{"formula": "HfSnO4", "sg": "Pmn21", "case": "N substituting for O (next to 2 Hf and 1 Sn), 12.5% N", "xc": "mBJ", "cell spin magnetic moment [μB]": 1, "largest local magnetic moment (spin contribution) [μB]": 0.597}
{"formula": "double perovskite Ca2MnWO6", "case": "Mo_W, sublattice concentration 1/4", "xc": "DFT-PBEsol", "remark": "not the ground state; doubtful: the moment doesn't fit the electron count, so bands are partly filled on this k-mesh", "cell spin magnetic moment [μB]": 19.77, "largest local magnetic moment (spin contribution) [μB]": 3.991}